Simulation summary

Task: estimate the harmonic transition-state theory on r2SCAN+rVV10//rev-vdW-DF2 result for Al(CH3)Br2* → Al(CH3)Br* + Br* on Mo(321) (remark: the same calculation in rev-vdW-DF2 missed its lab check on barriers; no saddle, as the path falls straight to the products; a reactant or product has no intact minimum; further bonds break past the saddle).
Answer: base-10 logarithm of the per-site reverse rate constant in s⁻¹ at 300 °C and unit coverages 5.7

Task: estimate the harmonic transition-state theory on r2SCAN+rVV10//rev-vdW-DF2 result for splitting of Ru(C2H4)Cl(CO)3* into co-products RuCl(CO)3* and C2H4* on the (0001) face of ruthenium (remark: the same calculation in rev-vdW-DF2 missed its lab check on barriers; only an estimate, as no saddle converged).
Answer: base-10 logarithm of the per-site reverse rate constant in s⁻¹ at 300 °C and unit coverages 0.2

Task: estimate the harmonic transition-state theory on RPBE//rev-vdW-DF2 result for the formation of 2 OH* from H2O* and O* on the Rh(211) facet (remark: the barrier may be too low, as DFT didn't follow the whole path).
Answer: base-10 logarithm of the per-site reverse rate constant in s⁻¹ at 300 °C and unit coverages 6.3

Task: estimate the harmonic transition-state theory on r2SCAN+rVV10//rev-vdW-DF2 result for the dissociation of adsorbed SiHOCH(CH3)2 into adsorbed CH3CH(CH3)O and SiH on Si-terminated C49 TiSi2(021) (lattice parameters a < c < b) (remark: the same calculation in rev-vdW-DF2 missed its lab check on barriers).
Answer: base-10 logarithm of the per-site reverse rate constant in s⁻¹ at 300 °C and unit coverages 3.3